Computed values

| Compound | Space group | Case | Method | Result | experiment |
|---|---|---|---|---|---|
| PdTi2Hf2 | I4/mmm, #139 | no spin | DFT (r2SCAN) | formation enthalpy -0.23 eV atom⁻¹ | - |
| MnCu5O4 | P4/mmm, #123 | - | r2SCAN+U | magnetization M 0.00 μB per atom | - |
| Ca7B2 | P2/m, #10 | - | DFT (r2SCAN) | formation enthalpy -0.07 eV atom⁻¹ | - |
| InCa3SbTe3(100) surface | Pm-3m, #221 | - | r2SCAN+rVV10 | surface energy per unit area 0.45 J m-2 | - |
| AlWCa2 | P63/m, #176 | - | DFT (r2SCAN) | formation enthalpy 0.19 eV atom⁻¹ | - |
| Mo2Fe4O9 | P-1, #2 | - | r2SCAN+U | resultant moment per magnetic site with spin orientations relaxed 0.00 μ_B | - |
| TlMg2OsO6 | R3 | - | hybrid DFT (HSE06) | max. atomic moment 1.37 μ_B; magnetisation μ_0M 0.00 T; lowest energy among non-FM spin configurations, referenced to FM -42 meV per magnetic atom | - |
| RhGaO3 | R3c, #161 | no spin | r2SCAN+U | formation enthalpy -1.56 eV atom⁻¹ | - |
| Sc2B | P-3m1, #164 | - | DFT (r2SCAN) | formation enthalpy -0.43 eV atom⁻¹ | - |
| VRu2O4F2 | Pmn21, #31 | - | r2SCAN+U | volume per atom 11.0 Å³ per atom | - |
| RuCa3O5 | P21/c, #14 | - | DFT (r2SCAN) | magnetization M 0.00 μB per atom | - |
| Li2Zn3P2H2 | P212121 | - | DFT (r2SCAN) | volumetric mass density 3.58 g cm⁻³; decomposition energy (negative if stable) 39 meV/atom; energy of cohesion 2.51 eV atom⁻¹ | - |
| ZrCr2NiO6 | P2/c, #13 | - | r2SCAN+U | volumetric mass density 5.80 g cm⁻³; decomposition energy (negative if stable) 53 meV/atom | - |
| VGa3O7(11-20) surface | R3m, #160 | - | DFT (r2SCAN) | surface energy per unit area 1.56 J m-2 | - |
| Sn2NbSiS6 | P1 | - | r2SCAN+rVV10 | volume per atom 23.6 Å³ per atom | - |
| Ti3K5F14 | P4/mnc, #128 | - | r2SCAN+U | shear modulus μ 17 GPa; Young's modulus 44 GPa | - |
| AuPtDy(112) surface | I4mm, #107 | - | DFT (r2SCAN) | surface energy per unit area 1.19 J m-2 | - |
| Bi2O3 | P41212 | - | r2SCAN+rVV10 | formation enthalpy -1.32 eV atom⁻¹ | Bi2O3 (P21/c): formation enthalpy -577 kJ/mol, or -1.196 eV/atom (298 K) |
| Zn3RhSb3 | P-31m, #162 | - | r2SCAN+rVV10 | volumetric mass density 7.43 g cm⁻³; decomposition energy (negative if stable) 307 meV/atom; energy of cohesion 2.71 eV atom⁻¹; total density of states (TDOS) at E_F 0.43 per eV per atom | - |
| TiGe3N5 | P3m1, #156 | - | DFT (r2SCAN) | formation enthalpy -0.49 eV atom⁻¹ | - |
| HgTa2Hf2Si(001) surface | F222, #22 | - | DFT (r2SCAN) | E_vac − E_F 4.41 eV | - |
| Ba2LaF7 | Immm | (031) surface, another cut | DFT (r2SCAN) | surface energy per unit area 0.57 J m-2 | - |
| Fe8Ti3O18 | Cm | - | r2SCAN+U | volume per atom 12.5 Å³ per atom | - |
| Zn2PtSc(311) surface | Fm-3m, #225 | - | DFT (r2SCAN) | E_vac − E_F 3.93 eV | - |
| Cr5B4 | P-4m2, #115 | no spin | DFT (r2SCAN) | volume per atom 8.6 Å³ per atom | - |
| AlRh4FeSc2B2 | P4/mbm, #127 | - | DFT (r2SCAN) | volumetric mass density 8.00 g cm⁻³; decomposition energy (negative if stable) 16 meV/atom; energy of cohesion 5.95 eV atom⁻¹; total density of states (TDOS) at E_F 0.32 per eV per atom | - |
| SiSb4 | P21/m | - | r2SCAN+rVV10 | volumetric mass density 6.00 g cm⁻³; decomposition energy (negative if stable) 48 meV/atom; energy of cohesion 3.15 eV atom⁻¹; total density of states (TDOS) at E_F 0.16 per eV per atom | - |
| SrCa4Si2 | Pmc21 | - | DFT (r2SCAN) | formation enthalpy -0.43 eV atom⁻¹ | - |
| FeNbHf2 | P4/nmm, #129 | - | DFT (r2SCAN) | volumetric mass density 11.73 g cm⁻³; energy of cohesion 5.96 eV atom⁻¹; total density of states (TDOS) at E_F 0.941 per eV per atom | - |
| Ba2GeO3 | P213, #198 | - | DFT (r2SCAN) | magnetization M 0.00 μB per atom | - |
| Sn2InV9 | P-3c1, #165 | - | DFT-PBEsol | magnetization M 0.00 μB per atom | - |
| TaIn2O5 | C2/c, #15 | - | DFT (r2SCAN) | volume per atom 13.7 Å³ per atom | - |